Calculated properties

r2SCAN+U gives MgCr2Ge4O12 (C2) a volume of 11.8 A^3/atom.

DFT (r2SCAN) predicts that Y3IrAg2 (P-3m1) has a volume of 22.2 A^3/atom.

DFT (r2SCAN) predicts that Mn3Co4Ge (I4/mmm) has a volume of 11.5 A^3/atom.

DFT (r2SCAN) gives La2Pd3Zn (Fmmm) a volume of 22.5 A^3/atom.